DFT results

Task: estimate the r2SCAN result for an O atom (bonded to 3 In and 1 Ga; 3.86 Å from the defect) at interstitial H (charge +1; as a hydroxyl; nearest metals Zn at 2.5 Å, Zn at 2.5 Å, In at 2.8 Å, In at 2.8 Å and Ga at 2.9 Å) in amorphous InGaZnO4 of low density (5.24 g/cm³) (remark: not checked against measurements; a learned potential made the glass; includes a lasting rearrangement of the glass; without the cell's charged background, about 0.2 eV higher per unit of positive charge; with the core hole its sign may differ).
Answer: initial-state O 1s core-level binding energy shift relative to the O average in the defect-free film 0.29 eV and defect-induced initial-state shift in the O 1s binding energy of the same atom 0.32 eV